crystal  symmetry  system  theory  result
rhombohedral Cr2S3  R-3  temperature: 300  Boltzmann equation in the hybrid HSE06  mean width of the phonons, as a share of their frequency, in HSE06 at 300 K 0.5 %; share of the lattice thermal conductivity that is tunnelling between modes at 300 K by the Boltzmann equation in HSE06 0.85 %
orthorhombic Ag3RbSc2Te5  Cmcm  temperature: 300  Boltzmann equation in the hybrid HSE06  mean width of the phonons, as a share of their frequency, in HSE06 at 300 K 10.0 %
trigonal Co5Hf4LiSb4Te2Ti  P3m1  temperature: 300  Boltzmann equation in the hybrid HSE06  mean width of the phonons, as a share of their frequency, in HSE06 at 300 K 1.2 %; share of the lattice thermal conductivity that is tunnelling between modes at 300 K by the Boltzmann equation in HSE06 5.45 %
orthorhombic BaCuNd2O5  Pnma  temperature: 300  Boltzmann equation in the hybrid HSE06  mean width of the phonons, as a share of their frequency, in HSE06 at 300 K 3.6 %; share of the lattice thermal conductivity that is tunnelling between modes at 300 K by the Boltzmann equation in HSE06 27.24 %